Computed values

With r2SCAN+rVV10, we obtain for triclinic C$_{6}$H$_{12}$O$_{2}$N$_{2}$ (#2) a magnitude of the N quadrupole coupling constant of 3.04 MHz and a position of the highest-frequency peak in the nitrogen NQR spectrum of 2.50 MHz.
Calculations on Cs2RbRuO4 (C2) with r2SCAN meta-GGA yield an average QTAIM atomic volume of Cs of 35.1 Å³, an average QTAIM atomic volume of Rb of 26.1 Å³, an average QTAIM atomic volume of Ru of 14.9 Å³ and an average QTAIM atomic volume of O of 18.2 Å³.
With r2SCAN+rVV10, we obtain for triclinic C$_{36}$H$_{34}$O$_{2}$ (#2) an elastic constant C$_{11}$ of 14.7 GPa, an elastic constant C$_{12}$ of 8.3 GPa, an elastic constant C$_{13}$ of 9.9 GPa, an elastic constant C$_{22}$ of 28.6 GPa, an elastic constant C$_{23}$ of 18.3 GPa and an elastic constant C$_{33}$ of 26.5 GPa.
With r2SCAN meta-GGA, we obtain for monoclinic Cm$_{5}$Ru$_{2}$O$_{12}$ (#12) a separation of the two highest valence bands in the VBM spin channel of 0.17 eV.